## ReAg2Cl6 (space group R-3), sheet, 2 layers
HSE06@PBE results
E<sub>vac</sub> − E<sub>CBM</sub>: 4.74 eV

## rhombohedral InBP<sub>2</sub>(11-20) surface (space group #160), 7.3 Å thick film
PBE results
E<sub>vac</sub> − E<sub>CBM</sub>: 4.40 eV